crystal  symmetry  method  result  experimental value
Al₂Ga₃La₃O₁₂  #230  DFT-HSE06  calculated band gap 5.02 eV  -
AlN  I-43d  DFT-r2SCAN  formation energy -1.22 eV per atom  AlN (wurtzite, P63mc): formation enthalpy = -318.4 kJ/mol (300 K)